Computed values

We ran PBEsol on Al2OsNi (P4/mmm, tetragonal) (remark: doubtful: the cell and its end members may not have kept one structure) and found that its ΔH_mix relative to OsAl (Pm-3m) and NiAl (Pm-3m) is -45.45 meV/atom.